formula, symmetry, system, functional, remark, result
diamond cubic Si, Fd-3m, "N–O complex (N_Si–O_i), total magnetic moment 1 μB for q = 0 and 0 μB for q = -1", HSE06, -, charge-state transition level (0/-) referenced to the VBM 0.97 eV; charge-state transition level (0/-) under the CBM 0.17 eV
α-Al2O3, R-3c, "Ga–vacancy complex (GaAl–VO), total magnetic moment 0 μB for q = +2 and 1 μB for q = +1, metastable configuration at q = +1", DD-r2SCAN, one charge is never the lowest (negative U), charge-state transition level (2+/+) referenced to the VBM 4.53 eV; charge-state transition level (2+/+) under the CBM 5.62 eV
4H-CSi, -, "Be–Mg complex (BeSi–MgSi), both defect sites at hexagonal (h) Si positions, net magnetization 2 μB in charge state 0 and 1 μB in charge state -1, with charge state -1 in a metastable structure", r2SCAN, the spin is unsure; this method missed its lab check, charge-state transition level (0/-) referenced to the VBM 0.43 eV; charge-state transition level (0/-) under the CBM 2.17 eV
α-quartz O2Si, P3221, "Al–N complex (AlSi–NO), lowest-energy configuration for each charge state", HSE06, the pair may not be bound; not checked against measurements, charge-state transition level (0/-) referenced to the VBM 3.12 eV; pressure coefficient of the (0/-1) transition level relative to the valence band maximum -23 meV/GPa; rate of change with pressure of EC − ET for the (0/-1) level 128 meV/GPa